DFT results

r2SCAN meta-GGA gives a Ga atom (bonded to 4 O at 1.82 to 1.88 Å) in a-InGaZnO4 model prepared by cooling at 270 K/ps (melt-quench model no. 3, without defects) (remark: such values missed their lab check; a learned potential made the glass) a ⁷¹Ga C_Q of -16.2 MHz and a quadrupolar asymmetry of 0.85. HSE06 hybrid DFT gives the arsenic–magnesium complex (AsSi–MgSi) in low quartz (silicon(IV) oxide) (charge 0, spin 1/2, about C1 symmetry, nucleus: Si with 4 O at 1.61 to 1.63 Å, 3.77 Å from the atom with the most spin) (remark: HSE06, which gave the structure, may spread the hole too far) a ∫(ρ↑ − ρ↓) dV over the atom's Voronoi cell of 0.001 electrons, a PAW-sphere s spin population of the atom of -0.002 electrons, a local p-channel spin population (PAW-sphere projection) of -0.002 electrons and an atomic d spin population ρd (PAW sphere) of 0.003 electrons.